Computed values

MoPt2Zn in P4/mmm
functional: DFT-r2SCAN
nearest-neighbour Pt–Zn distance: 2.71 Å
nearest-neighbour Mo–Pt distance: 2.77 Å

CsKMoSe<sub>4</sub> (cesium potassium molybdenum selenide) in #11
functional: r²SCAN+rVV10
nearest-neighbour Mo–Se distance: 2.31 Å
nearest-neighbour K–Se distance: 3.30 Å
nearest-neighbour Cs–Se distance: 3.63 Å

Zr2Pt3 in Cmcm
functional: DFT-r2SCAN
nearest-neighbour Zr–Pt distance: 2.76 Å

ReN<sub>2</sub> (rhenium nitride) in #14
functional: DFT-r2SCAN
d<sub>NN</sub>(N–N): 1.38 Å
nearest-neighbour Re–N distance: 2.04 Å

Mo2Rh5Pt2 in C2/m
functional: DFT-r2SCAN
nearest-neighbour Mo–Rh distance: 2.62 Å
nearest-neighbour Mo–Pt distance: 2.65 Å
d<sub>NN</sub>(Rh–Rh): 2.67 Å

NbCoB (niobium cobalt boride) in #189
functional: DFT-r2SCAN
nearest-neighbour Co–B distance: 2.16 Å
nearest-neighbour Nb–B distance: 2.41 Å

LiIn<sub>3</sub>F<sub>6</sub> (lithium indium fluoride) in #225
functional: DFT-r2SCAN
nearest-neighbour In–F distance: 2.09 Å
nearest-neighbour Li–F distance: 2.10 Å

Rh<sub>2</sub>AgB (rhodium silver boride) in #166
functional: DFT-r2SCAN
nearest-neighbour Rh–B distance: 2.11 Å
d<sub>NN</sub>(Ag–Ag): 2.85 Å

CaMg<sub>2</sub>Zn<sub>2</sub>In<sub>2</sub> intermetallic in #166
functional: DFT-r2SCAN
nearest-neighbour Zn–In distance: 2.66 Å
nearest-neighbour Mg–In distance: 3.00 Å
nearest-neighbour Ca–Zn distance: 3.32 Å

Ag<sub>6</sub>Au<sub>5</sub>Sb (silver gold antimonide) in #12
functional: DFT-r2SCAN
nearest-neighbour Ag–Au distance: 2.88 Å
nearest-neighbour Au–Sb distance: 2.94 Å

La5SbS4 in I4/mmm
functional: r²SCAN+rVV10
nearest-neighbour La–S distance: 2.90 Å
nearest-neighbour La–Sb distance: 3.02 Å

CaV(BO3)2 in P-1
functional: r²SCAN+U
nearest-neighbour B–O distance: 1.36 Å
nearest-neighbour V–O distance: 1.89 Å
nearest-neighbour Ca–O distance: 2.37 Å

Ba<sub>3</sub>Cu<sub>2</sub>Fe<sub>2</sub>O<sub>5</sub>Se<sub>2</sub> in #139
functional: DFT-r2SCAN
nearest-neighbour Fe–O distance: 1.88 Å
nearest-neighbour Cu–Se distance: 2.49 Å
nearest-neighbour Ba–O distance: 2.69 Å

In(IO<sub>3</sub>)<sub>2</sub>(OH)·H<sub>2</sub>O in #2
functional: r²SCAN+rVV10
nearest-neighbour H–O distance: 0.97 Å
nearest-neighbour I–O distance: 1.80 Å
nearest-neighbour In–O distance: 2.11 Å

Cu<sub>6</sub>ILuO<sub>8</sub> in #225
functional: DFT-r2SCAN
nearest-neighbour Cu–O distance: 1.92 Å
nearest-neighbour Lu–O distance: 2.28 Å
nearest-neighbour Cu–I distance: 3.25 Å

LaSnH (lanthanum tin hydride) in #63
functional: DFT-r2SCAN
nearest-neighbour La–H distance: 2.50 Å
d<sub>NN</sub>(Sn–Sn): 2.85 Å

LiLaPu<sub>2</sub>N<sub>4</sub> (lithium lanthanum plutonium nitride) in #63
functional: DFT-r2SCAN
nearest-neighbour Li–N distance: 1.95 Å
nearest-neighbour Pu–N distance: 2.24 Å
nearest-neighbour La–N distance: 2.57 Å

Tl<sub>2</sub>PaWO<sub>6</sub> (thallium protactinium tungsten oxide) in #225
functional: DFT-r2SCAN
nearest-neighbour W–O distance: 1.96 Å
nearest-neighbour Pa–O distance: 2.22 Å
nearest-neighbour Tl–O distance: 2.96 Å

Na<sub>2</sub>NpCl<sub>6</sub> (sodium neptunium chloride) in #136
functional: r²SCAN+rVV10
nearest-neighbour Np–Cl distance: 2.61 Å
nearest-neighbour Na–Cl distance: 2.75 Å

AsAu<sub>2</sub>Ca<sub>2</sub>Sb in #156
functional: DFT-r2SCAN
nearest-neighbour Au–As distance: 2.63 Å
nearest-neighbour Au–Sb distance: 2.64 Å
nearest-neighbour Ca–As distance: 3.19 Å
nearest-neighbour Ca–Au distance: 3.19 Å

BaCu2In5 in Immm
functional: DFT-r2SCAN
nearest-neighbour Cu–In distance: 2.60 Å
nearest-neighbour Ba–Cu distance: 3.62 Å

Zr<sub>4</sub>Co<sub>4</sub>Ge<sub>7</sub> (zirconium cobalt germanide) in #139
functional: DFT-r2SCAN
nearest-neighbour Co–Ge distance: 2.44 Å
d<sub>NN</sub>(Ge–Ge): 2.46 Å
nearest-neighbour Zr–Ge distance: 2.73 Å

AsNRuTh in #129
functional: DFT-r2SCAN
nearest-neighbour Th–N distance: 2.35 Å
nearest-neighbour Ru–As distance: 2.42 Å

FeSb(PO4)2 in P21/m
functional: r²SCAN+U+rVV10
nearest-neighbour P–O distance: 1.52 Å
nearest-neighbour Fe–O distance: 1.88 Å
nearest-neighbour Sb–O distance: 1.98 Å